An O atom (in C9H17HfN2O3; bonded to O and C; accepting an H bond from O) of the adsorbed product of the step O-Hf(C5H5)(NMe2)2* + O3 → O-Hf(C5H5)(NMe2)(NMeCH2-OOOH)* (earlier: HfCp(NMe2)3 binds at O-H and loses NMe2 as HNMe2) on (101) face of alpha-cristobalite SiO2 carrying 4.9 hydroxyls per square nanometre as single silanols (coverage 0.61 per nm²) was studied in r²SCAN ΔSCF on r²SCAN+rVV10 geometries (remark: its lab check passed, but had no case like this; the product may have lower forms), where its O 1s XPS shift due to initial-state effects, measured from the substrate's own peak equals 1.97 eV.
Within transition-state theory on r²SCAN+rVV10, the reaction O-H* + Hf(NMe2)4 → O-Hf(NMe2)3* + HNMe2 (Hf(NMe2)4 = tetrakis(dimethylamido)hafnium) at a full inhibitor layer of butanethiol (bound by BuSH + OH* → C4H9S* + H2O; 3.1 per nm²), less one molecule per cell, on amorphous Ta2O5 with 4.7 OH/nm² (1.27 nm² cell, gas at 10 Pa) (remark: not checked against measurements; an upper limit; one patch of a glass that a learned potential made; other bonds change too; the slab has a lower form; with estimated vibrations) is found to have an Arrhenius-form activation energy for release of the gaseous product from the surface at 250 °C of 1.59 eV, a log10 of the product desorption prefactor in s⁻¹ (250 °C) of 18.3 and a log10 of the desorption rate constant of the gaseous product in s⁻¹ at 250 °C of 2.9.
Within r2SCAN, an O atom (bonded to 3 In and 1 Zn; 3.14 Å from the defect) at an O vacancy holding two H (charge +2; as one H on metal and a hydroxyl; the missing O was bonded to 1 In and 2 Ga; nearest metals Ga at 1.7 Å, In at 2.2 Å, Ga at 2.5 Å, Zn at 3.0 Å and Ga at 3.5 Å) in a-InGaZnO4 at a low density of 5.53 g/cm³ (remark: not checked against measurements; a learned potential made the glass; without the cell's charged background, about 0.2 eV higher per unit of positive charge; with the core hole its sign may differ) is found to have an O 1s binding energy shift in the initial-state approximation, relative to the O mean in the pristine film of 0.03 eV and a defect-induced initial-state shift in the O 1s binding energy of the same atom of 0.26 eV.
Within r²SCAN+rVV10, MeCHO adsorbed on amorphous HfO2 with 6.7 OH per nm² (coverage 0.84 per nm², intact) (remark: one small patch, and a learned potential made the glass; a bond of the surface opens) is found to have a distortion energy of the surface on adsorption of 3.02 eV, an adsorbate deformation energy of 1.84 eV, an interaction energy of adsorbate and substrate frozen in their adsorbed geometries of -6.09 eV and a nonlocal dispersion component of E_ads of -0.28 eV.
NH3 on the Ru(0001) surface covered by one monolayer of H occupying fcc threefold hollows (coverage 0.99 per nm², intact) was studied in vdW-DF2 (remark: not checked against measurements), where its binding energy to the surface (negative if bound) equals -0.21 eV.
Within rev-vdW-DF2//r²SCAN+rVV10, the reaction O-H* + HfCp(OMe)3 → O-Hf(OMe)3* + CpH (HfCp(OMe)3 = (cyclopentadienyl)trimethoxohafnium) on Cu2O(100) model of the Cu native oxide, with 5.6 bridging OH sites per nm² (1.43 nm² cell) (remark: r2SCAN+rVV10 missed its lab check on barriers) is found to have an activation barrier from the adsorbed state of 0.79 eV and an energy of the transition state with respect to the separated reactants of -0.13 eV.
Within PBEsol ΔSCF on r²SCAN+rVV10 geometries, a C atom (in a molecule with no bond to the surface; bonded to H and 2 C; one of 2 alike) of intact adsorbed pyrrole on amorphous Al2O3 with 7.2 OH groups/nm² (coverage 0.90 per nm²) (remark: one small patch, and a learned potential made the glass; the surface is metastable, as it has a lower form; a bond of the surface opens) is found to have a C 1s core ionization energy (relative to the vacuum level of the surface with no adsorbate, calibrated using one experimental peak) of 289.16 eV.
the reaction CH3CH(CH)NC(CH3)NCH(CH3)CH3* + O* → CH3CH(CH)NC(CH3)NCH(CH2)CH3* + OH* on Co(0001) was studied in rev-vdW-DF2 (remark: this method missed its lab check), where its energy barrier measured from the isolated adsorbed reactants equals 1.34 eV.
the reaction CH2CN* → CH2* + CN* on Si-terminated NiSi2(111) was studied in r²SCAN+rVV10//rev-vdW-DF2 (remark: not checked against measurements), where its reaction energy for separately adsorbed reactants and products equals 0.68 eV.
Within r2SCAN, S at the Σ3 (112)[1-10] CTB in BCC Mo (substituting for Mo, 8.22 solute atoms per nm²) (remark: the solute changed the boundary's structure) is found to have a nearest-neighbour S–Mo spacing (minimum) of 2.43 Å, a nearest-neighbour S–S spacing (minimum) of 2.73 Å, a net Bader charge of the S solute atom of -0.95 e and a Δδ_n (normal expansion, relative to clean GB) of -0.40 Å.
The reaction C4H12NOSi* + H2 → C4H13NOSi + H* at a full inhibitor layer of bis(dimethylamino)dimethylsilane (bound by SiMe2(NMe2)2 + H* → SiC4H12N* + C2H7N; 2.0 per nm²) on amorphous TiO2 with 4.1 OH/nm² (1.46 nm² cell, gas at 10 Pa) was studied in transition-state theory on r²SCAN+rVV10 (remark: this method missed its lab check on layers' densities and losses; one patch of a glass that a learned potential made), where its log10 of the desorption rate constant of the gaseous product in s⁻¹ at 250 °C equals 9.7 and its log10 of the fraction of impinging molecules that react at 250 °C equals -20.8.